Task: estimate the r2SCAN-D4//ωB97X-D3(BJ) result for the electron-induced loss of a singly charged chlorine cation from gas-phase PtOCl₂ leaving neutral PtOCl and 2 free electrons (remark: not checked against measurements; a ground state's spin is unsure).
Answer: thermochemical threshold energy at 0 K 15.36 eV

Task: estimate the r2SCAN result for Pca2₁ ZrO₂ with 3.12% Ca on cation sites, compensated by vacancies on 1.56% of O sites (epitaxially strained to the (001) plane of the polar phase at +2% biaxial strain, in its own lowest-energy orientation, single Zr₃₁CaO₆₃ SQS) (remark: not checked against measurements).
Answer: energy relative to the polar Pca21 film -14.2 meV per formula unit

Task: estimate the transition-state theory on optB88-vdW//r2SCAN+rVV10 result for the reaction O-H* + SiH(NMe2)3 → O-SiH(NMe2)2* + HNMe2 (SiH(NMe2)3 = tris(dimethylamino)silane) at a full inhibitor layer of (dimethylamino)trimethylsilane (bound by SiMe3(NMe2) + H* → SiC3H9* + C2H7N; 2.8 per nm²) on a-SiO₂ slab with 4.1 surface OH per nm² (1.45 nm² supercell, gas pressure 10 Pa) (remark: not checked against measurements; a higher saddle may lie on the way; an unconfirmed saddle; one patch of a glass that a learned potential made; the by-product is still bonded; the slab has a lower form; with estimated vibrations).
Answer: log10 of the net rate per site in s⁻¹, ignoring competing reactions (150 °C) -20.6, log10 of the net rate per site in s⁻¹, ignoring competing reactions (250 °C) -17.3 and log10 of the net rate per site in s⁻¹, ignoring competing reactions (350 °C) -15.1

Q: What does r2SCAN give for Ar migration by the interstitial mechanism in zinc-blende SiGe [F-43m] (an ordered alloy, path: the lowest for long-range travel, charge 0) (remark: not checked against measurements)?
A: The lowest principal value of the saddle's elastic dipole less the ground state's orientation average (positive if it expands the crystal) is -13.5 eV, the middle principal value of the saddle's elastic dipole less the ground state's orientation average (positive if it expands the crystal) is 8.1 eV and the highest principal value of the saddle's elastic dipole less the ground state's orientation average (positive if it expands the crystal) is 8.1 eV.

Q: What does harmonic transition-state theory on r2SCAN+rVV10//rev-vdW-DF2 give for the reaction cyclo[CCHCHCHCH]* → CHCHCHCHC* on Co(0001) (remark: the same calculation in rev-vdW-DF2 missed its lab check on barriers)?
A: The log10 of the forward rate constant in s⁻¹ (200 °C) is 8.3, the log10 of the forward rate constant in s⁻¹ (300 °C) is 9.0, the log10 of the forward rate constant in s⁻¹ (400 °C) is 9.5 and the log10 of the backward rate constant in s⁻¹ (300 °C) is 5.6.

Task: estimate the r2SCAN with semicore states result for an O atom (bonded to 4 In at 2.12 to 2.30 Å) in non-crystalline In₂O₃ (pristine, quenched model 3) (remark: such values missed their lab check; a learned potential made the glass).
Answer: quadrupole coupling C_Q of ¹⁷O -1.75 MHz

Q: What does B3LYP-D4/C-PCM give for the second transition state in the aqueous cleavage of the Si-Si bond of SiH(OH)-SiH2 in the ring SiH(OH)(SiH2)3 (a cluster model of amorphous silicon) by F⁻ (3 further explicit waters, etchant at 1 mol/L, associative path; at this point: Si-Si breaks)?
A: The Si-Si distance (bond to the leaving group) is 2.689 Å and the magnitude of the imaginary frequency is 91 cm-1.

Task: estimate the r2SCAN result for Hf₀.₅Zr₀.₅O₂:Mn (6.25 cat%) in the monoclinic P21/c phase with compensating V_O on 3.12% of sites (unstressed, disorder represented by a single Hf₁₅Zr₁₅Mn₂O₆₂ quasirandom cell) (remark: not checked against measurements).
Answer: energy relative to the polar Pca21 phase -52.4 meV per formula unit

Task: estimate the RPBE result for O-doped Σ3 (112)[11̄0] symmetric tilt grain boundary in bcc W (1 solute atom per 0.74 nm²) (remark: only its sign in r2SCAN was checked against measurements).
Answer: Rice-Wang change in the work of separation per solute atom (negative if embrittling) (solute at its most stable site on either fracture surface) -3.86 eV

Q: What does harmonic transition-state theory on rev-vdW-DF2 give for SiH₂Br₂_ads → SiH₂Br_ads + Br_ads on silicon-terminated tetragonal WSi₂(112) (remark: this method missed its lab check on barriers)?
A: The log10 of the forward rate constant in s⁻¹ (200 °C) is 10.6, the log10 of the forward rate constant in s⁻¹ (300 °C) is 10.8, the log10 of the forward rate constant in s⁻¹ (400 °C) is 11.0, the log10 of the backward rate constant in s⁻¹ (300 °C, per site at unit coverages) is -1.2 and the log10 of the reaction probability per collision from the gas (300 °C) is -1.8.

Task: estimate the ωB97M-V/C-PCM//B3LYP-D4 result for the aqueous reaction of water with the SiGe model cluster Ge(SiH₃)₃-SiH₃ that breaks the Ge–Si bond (+3 explicit H2O, pure H2O, direct, no adduct) (remark: this method missed its lab check; the change with temperature is unreliable; ωB97M-V's barriers for Ge and SiGe are far above those from measured etch rates).
Answer: log10 of the Eyring rate per bond in s⁻¹ (80 °C, in pure water) -21.4 and log10 of the Eyring rate per bond in s⁻¹ (160 °C, in pure water) -16.3

Task: estimate the HSE06 ΔSCF on r2SCAN+rVV10 geometries result for a Sb atom (bonded to 3 Br) of gaseous antimony tribromide (SbBr3) (isolated-molecule calculation) (remark: its lab check passed, but lacked some of these elements).
Answer: core-level Sb 3d5/2 binding-energy shift (relative to Sb bonded to 3 H in gaseous SbH3) 1.80 eV

Task: estimate the TASK result for interstitial H at the interfaces of SiO₂ with both polar surfaces of 4H-SiC (0.6 Å into the amorphous SiO2 from interface 1, the Si face, (0001), of 4H-SiC against SiO2, bonded to 1 Si at charge +1, bonded to 1 Si at charge -1) (remark: one site in one model; the same calculation in HSE06 missed its lab check).
Answer: transition level above valence band of 4H-SiC (+1/0) 0.89 eV and transition level above valence band of 4H-SiC (0/-1) 2.01 eV

Task: estimate the PBE0-D3(BJ) result for the gas-phase reaction B(NEtMe)3 + NH3 → B(NH2)(NEtMe)2 + HNEtMe (remark: not checked against measurements; the barrier from the reactants' complex may be much higher).
Answer: activation enthalpy at 298 K (one step, from separated reactants) 109.6 kJ/mol and activation entropy at 298 K and 1 bar (one step, from separated reactants) -157 J/(mol K)

Task: estimate the r2SCAN result for an ordered alloy with Zn substituting for 1 of 8 Al atoms in AlN [P6₃mc, hexagonal] (WZ structure, P3m1 Al₇ZnN₈ cell, charge state q = 0, tension ∥ [0001], other σ_ij = 0).
Answer: distance between the Al-N neighbours that the load stretches most (at 0% tensile strain) 1.912 Å, distance between the Al-N neighbours that the load stretches most (at 1% tensile strain) 1.922 Å, distance between the Al-N neighbours that the load stretches most (at 2.5% tensile strain) 1.940 Å, distance between the Al-N neighbours that the load stretches most (at 5% tensile strain) 1.977 Å, distance between the Al-N neighbours that the load stretches most (at 7.5% tensile strain) 2.023 Å and distance between the Al-N neighbours that the load stretches most (at 10% tensile strain) 2.082 Å

Q: What does CCSD(T)//PBE0-D3(BJ) give for the gas-phase reaction Sn(OEt)4 + H2S → Sn(OEt)3(SH) + EtOH (remark: not checked against measurements)?
A: The reaction enthalpy at 298 K is -30.5 kJ/mol.

Task: estimate the optB88-vdW//rev-vdW-DF2 result for the reaction MoCp(CO)2(NO)* + O* → Mo(CO)2(NO)* + cyclo[CH(O)CHCHCHCH]* on Mo(321) (remark: this method puts whole depositions too far uphill).
Answer: reaction energy (each species adsorbed separately) 1.29 eV

Task: estimate the B2GP-PLYP-D3(BJ)//ωB97X-D3(BJ) result for gas-phase NH₂⁺ formation via e⁻ + Ti(NH₂)₃ → Ti(NH₂)₂ + NH₂⁺ + 2e⁻ (remark: not checked against measurements).
Answer: thermochemical threshold energy at 0 K 15.17 eV

Q: What does r2SCAN+rVV10//rev-vdW-DF2 give for C2H2 adsorbed on Hf/N-terminated HfN(100) (remark: the same calculation in rev-vdW-DF2 missed its lab check; the program warned about an electronic state)?
A: The adsorption energy (negative if bound) is -2.25 eV and the formation energy (against CH4(g) and H2(g)) is 2.66 eV.

Task: estimate the CCSD(T)//PBE0-D3(BJ) result for the gas-phase reaction ZnH(OEt) → ZnH(OH) + C2H4 (remark: not checked against measurements).
Answer: activation enthalpy at 298 K (one step) 255.5 kJ/mol

Q: What does r2SCAN give for an In atom (bonded to 5 O; 3.16 Å from the defect) at an O vacancy holding one H (charge +1; as H on metal; the missing O was bonded to 1 In, 1 Ga and 1 Zn; nearest metals Zn at 1.9 Å, In at 2.2 Å, Zn at 2.7 Å, Ga at 2.9 Å and In at 3.2 Å) in InGaZnO₄ in a low-density amorphous state at 5.24 g/cm³ (remark: such values missed their lab check, which had only other elements; a learned potential made the glass)?
A: The quadrupole coupling C_Q of ¹¹⁵In is 162 MHz and the field-gradient asymmetry η is 0.69.

Q: What does ωB97M-V//ωB97X-D3(BJ) give for dissociative electron attachment to gas-phase Ag(O₂CH) giving O₂CH⁻ and Ag (remark: not checked against measurements)?
A: The thermochemical threshold energy at 0 K is -0.21 eV.

Task: estimate the LAK on r2SCAN geometries result for an O atom (bonded to 1 In and 3 Zn; 2.87 Å from the defect) at interstitial H (charge -1; as a hydroxyl; nearest metals Zn at 2.0 Å, Zn at 2.2 Å, Zn at 2.6 Å, In at 2.6 Å and Zn at 2.7 Å) in amorphous indium zinc oxide with an atomic In:Zn ratio of 1:3 (remark: such values missed their lab check; a learned potential made the glass; it may ionize in a larger cell; metals trap two of the electrons, and in HSE06 such forms are almost never as stable as charge +1).
Answer: quadrupole coupling C_Q of ¹⁷O 2.96 MHz

Task: estimate the ωB97M-V/SMD//B3LYP-D4 result for the first intermediate in the aqueous cleavage of the Si-Si bond of SiH2(OH)-SiH3 (a cluster model of silicon) by OH⁻ (3 further explicit waters, etchant at 1 mol/L, associative path; at this point: adduct).
Answer: Si-Si Wiberg bond order (bond to the leaving group) 0.92, intrinsic atomic orbital charge on the central Si 0.90 e and intrinsic atomic orbital charge on the leaving Si 0.26 e